DFT results

Formula  System  Functional  Remark  Result
amorphous InGaZnO4 of low density (5.53 g/cm³)  O atom (of a hydroxyl; neighbours Zn at 2.05 Å (which has 3 O), In at 2.14 Å (5 O); H at 0.973 Å; 0.97 Å from the defect) at interstitial H (charge -1; as a hydroxyl; nearest metals Zn at 2.6 Å, In at 2.8 Å, Ga at 2.9 Å, Ga at 2.9 Å and In at 3.1 Å)  LAK on r2SCAN geometries  such values missed their lab check; a learned potential made the glass; it may ionize in a larger cell; metals trap two of the electrons, and in HSE06 such forms are almost never as stable as charge +1  C_Q (e²qQ/h) of ¹⁷O -6.02 MHz; asymmetry parameter η of the electric field gradient tensor 0.62
methylated a-SiO$_2$ representing SiOCH, with surface densities of 2.8 nm⁻² for Si-CH$_3$ and 1.4 nm⁻² for OH  reaction phenol → OPh* + H* (by O-H scission, opening one of the surface's Si-O bonds), supercell area of 1.45 nm²  optB88-vdW//r2SCAN+rVV10  r2SCAN+rVV10 missed its lab check on barriers; one patch of a glass that a learned potential made; the slab may have a lower form  reaction barrier from the adsorbed state 1.27 eV; ΔE$_{TS}$ (vs. separated reactants) 0.25 eV